DFT results

1. zirconium tantalum carbide Zr2Ta3C5 (No. 166), -2.4% biaxial strain in the (0001) plane: RPBE near-Fermi-level density of states (DOS, window half-width ≈ 0.2 eV) 0.262 states/eV per atom
2. tantalum chromium carbide TaCr4C5 (No. 166), spins ferromagnetic: PBE near-Fermi-level density of states (DOS, window half-width ≈ 0.2 eV) 0.636 states/eV per atom, spin polarization near the Fermi level 37.81 %, highest spin moment of any atom 1.420 μ_B
3. lanthanum nickel silicide LaNiSi (No. 109), -1% biaxial strain in the (001) plane: LDA near-Fermi-level density of states (DOS, window half-width ≈ 0.2 eV) 0.733 states/eV per atom, strain energy per atom 1.891 meV atom⁻¹, mean biaxial stress (tension positive) -1.612 GPa
4. nickel palladium silicide NiPdSi2 (No. 4): PBEsol near-Fermi-level density of states (DOS, window half-width ≈ 0.2 eV) 0.297 states/eV per atom
5. manganese platinum phosphide MnPtP (No. 216): PBEsol near-Fermi-level density of states (DOS, window half-width ≈ 0.2 eV) 0.331 states/eV per atom, average vF 5.297 10⁵ m/s, spin polarization near the Fermi level 99.24 %, Hill-averaged shear modulus GH 6.48 GPa, modulus of elasticity (Hill average) 19.17 GPa, elastic stiffness coefficient c11 155.9 GPa
6. CoPt (Pm-3m), on the lattice of CoFe: PBEsol near-Fermi-level density of states (DOS, window half-width ≈ 0.2 eV) 1.771 states/eV per atom, spin polarization near the Fermi level -45.33 %, elastic stiffness coefficient c11 306.1 GPa, elastic stiffness coefficient c12 567.4 GPa, elastic stiffness coefficient c44 263.6 GPa, highest spin moment of any atom 1.173 μ_B [lab value: unstrained CoPt (CuAuI type, P4/mmm): ordered moment 1.6 μB (for Co, ordered)]
7. intermetallic NiRhAl2 (No. 123), at 12 GPa: PBEsol near-Fermi-level density of states (DOS, window half-width ≈ 0.2 eV) 0.388 states/eV per atom
8. intermetallic CuAl3 (No. 194), on the lattice of IrAl3: PBEsol near-Fermi-level density of states (DOS, window half-width ≈ 0.2 eV) 0.427 states/eV per atom
9. Ca2In3As3 (P4mm), +1% uniaxial strain along [110], other dimensions held: r2SCAN near-Fermi-level density of states (DOS, window half-width ≈ 0.2 eV) 0.262 states/eV per atom
10. titanium niobium nitride Ti2NbN3 (No. 139): PBEsol near-Fermi-level density of states (DOS, window half-width ≈ 0.2 eV) 0.419 states/eV per atom
11. Bi (elemental bismuth) (No. 129), at 1.5 GPa: revPBE near-Fermi-level density of states (DOS, window half-width ≈ 0.2 eV) 0.575 states/eV per atom, average vF 13.26 10⁵ m/s
12. intermetallic Fe2PtNi (No. 47), +4.5% biaxial strain in the (010) plane, other dimensions held: PBEsol near-Fermi-level density of states (DOS, window half-width ≈ 0.2 eV) 0.772 states/eV per atom, average vF 3.577 10⁵ m/s, spin polarization near the Fermi level -57.18 %, highest spin moment of any atom 2.861 μ_B, strain energy per atom 64.60 meV atom⁻¹, mean biaxial stress (tension positive) 16.81 GPa
13. VReS2Te2 (P-6m2), on the lattice of MoReS2Te2: LDA near-Fermi-level density of states (DOS, window half-width ≈ 0.2 eV) 0.691 states/eV per atom
14. HfSi4CGe4 (No. 160): rev-vdW-DF2 near-Fermi-level density of states (DOS, window half-width ≈ 0.2 eV) 0.514 states/eV per atom
15. ReSeTe, sheet: PBEsol near-Fermi-level density of states (DOS, window half-width ≈ 0.2 eV) 0.911 states/eV per atom
16. HfZr2TiSi4 (Pm), +3% biaxial strain in the (001) plane: PBE near-Fermi-level density of states (DOS, window half-width ≈ 0.2 eV) 0.291 states/eV per atom, strain energy per atom 23.63 meV atom⁻¹, mean biaxial stress (tension positive) 7.253 GPa
17. HfZr3CN3 (No. 156), +1.5% shear strain between [1-100] and [0001]: LDA near-Fermi-level density of states (DOS, window half-width ≈ 0.2 eV) 0.270 states/eV per atom
18. rock-salt LaTe (Fm-3m): LDA near-Fermi-level density of states (DOS, window half-width ≈ 0.2 eV) 0.699 states/eV per atom, average vF 6.300 10⁵ m/s
19. GaAs (Fm-3m), on the lattice of InAs: PBE+D3(BJ) near-Fermi-level density of states (DOS, window half-width ≈ 0.2 eV) 0.690 states/eV per atom, average vF 8.437 10⁵ m/s
20. CrNbS2Se2 (No. 10): vdW-DF2 near-Fermi-level density of states (DOS, window half-width ≈ 0.2 eV) 0.370 states/eV per atom, spin polarization near the Fermi level 16.92 %, highest spin moment of any atom 2.657 μ_B
21. intermetallic MnCoSn2 (No. 225), -1.6% biaxial strain in the (111) plane: PBEsol (remark: not the ground state) near-Fermi-level density of states (DOS, window half-width ≈ 0.2 eV) 1.139 states/eV per atom, average vF 2.492 10⁵ m/s, spin polarization near the Fermi level -56.63 %, highest spin moment of any atom 2.728 μ_B, mean biaxial stress (tension positive) 2.205 GPa
22. intermetallic AgCuSn (No. 139), +2.4% uniaxial strain along [110], other dimensions held: LDA near-Fermi-level density of states (DOS, window half-width ≈ 0.2 eV) 0.325 states/eV per atom
23. HfSi3C2Ge2 (No. 156): PBE near-Fermi-level density of states (DOS, window half-width ≈ 0.2 eV) 0.324 states/eV per atom
24. rock-salt ScAs (Fm-3m): PBEsol near-Fermi-level density of states (DOS, window half-width ≈ 0.2 eV) 0.139 states/eV per atom